crystal & symmetry & method & result \\
\hline
AgAlBr3Cl & P1 & r²SCAN+rVV10 & field gradient Vzz (Ag) -2.01 ×10²¹ V/m²; field gradient's asymmetry (Ag) 0.52; field gradient Vzz (Al) -0.50 ×10²¹ V/m²; field gradient's asymmetry (Al) 0.65; quadrupole coupling size (Al) 1.77 MHz; highest NQR line (Al) 0.497 MHz \\
trigonal Ti$_3$AuCN & P$\bar{3}$m1 & r2SCAN & field gradient Vzz (C) 0.31 ×10²¹ V/m²; field gradient's asymmetry (C) 0.00; field gradient Vzz (N) -0.02 ×10²¹ V/m² \\
orthorhombic sodium thiocyanate (NaSCN) & Pnma & r2SCAN & field gradient Vzz (N) -4.07 ×10²¹ V/m²; field gradient's asymmetry (N) 0.05; quadrupole coupling size (N) 2.01 MHz; highest NQR line (N) 1.54 MHz; field gradient Vzz (S) 22.0 ×10²¹ V/m²; field gradient's asymmetry (S) 0.04 \\
monoclinic Sr$_2$Mg$_2$Au & C2/c & r2SCAN & field gradient Vzz (Sr) 1.32 ×10²¹ V/m²; field gradient's asymmetry (Sr) 0.82; quadrupole coupling size (Sr) 9.74 MHz; highest NQR line (Sr) 1.53 MHz; field gradient Vzz (Mg) 0.97 ×10²¹ V/m²; field gradient's asymmetry (Mg) 0.46 \\